Calculated properties

| Crystal | Symmetry | System | Method | Result |
|---|---|---|---|---|
| Sn₃TeSe₈ | R3̄m, no. 166 | - | vdW-DF-cx | average DOS within approximately ±0.4 eV of the Fermi level 0.272 states/eV per atom |
| RhAl | P4/mmm | - | HSE06 | average DOS within approximately ±0.4 eV of the Fermi level 0.214 states/eV per atom |
| Hf₄S₅Te₃ | Pm, no. 6 | uniaxial ε_[100] = +1.6%, ε_⊥ = 0 | SCAN | average DOS within approximately ±0.4 eV of the Fermi level 0.130 states/eV per atom |
| rock-salt YSb | - | - | WC | average DOS within approximately ±0.4 eV of the Fermi level 0.150 states/eV per atom |
| Ag8Ge | I4/mmm | - | LDA | average DOS within approximately ±0.4 eV of the Fermi level 0.282 states/eV per atom |
| TaVIr6Al4 | I4/mmm | +2.4% uniaxial strain along [001] | r2SCAN | average DOS within approximately ±0.4 eV of the Fermi level 0.350 states/eV per atom; strain energy E_s 6.849 meV atom⁻¹; uniaxial stress (tension positive) 6.692 GPa |
| ZrMo₂Se₈ | C2/m, no. 12 | - | LDA | average DOS within approximately ±0.4 eV of the Fermi level 0.567 states/eV per atom |
| ZrB | Cmcm, no. 63 | - | optB86b-vdW | average DOS within approximately ±0.4 eV of the Fermi level 0.662 states/eV per atom |